Computed values

## reduced-density amorphous InGaZnO4 (ρ = 4.75 g cm⁻³), O atom (neighbours Ga at 1.84 Å (which has 3 O), Ga at 1.85 Å (4 O), Ga at 1.95 Å (4 O); 2.67 Å from the defect) at an O vacancy (charge +1; the missing O was bonded to 2 In and 1 Ga; nearest metals In at 1.6 Å, Ga at 1.9 Å, Zn at 2.5 Å, In at 2.8 Å and Ga at 3.0 Å)
LAK on r²SCAN geometries results
remark: a learned potential made the glass; this form is never the stable one in HSE06
net s spin on the atom (in its PAW sphere): 0.004 electrons
net p spin on the atom (in its PAW sphere): 0.054 electrons

## α-cristobalite SiO2(101) with a single-silanol density of 4.9 nm⁻², band of the O-H stretch of weakly hydrogen-bonded OH bonded to Si (the higher in wavenumber of 2 such; one mode per cell) at the reacting site before the step Hf-O-H* + ZrCl4 → Hf-O-ZrCl3* + HCl (earlier: HfCl4 binds at O-H and loses Cl as HCl, then H2O replaces the grafted group's Cl with OH, releasing HCl (three times)), 1.6 nm² cell
r²SCAN+rVV10 results
remark: such values missed their lab check in r2SCAN+rVV10
harmonic wavenumber: 3747 cm-1
harmonic wavenumber with D in place of H: 2729 cm-1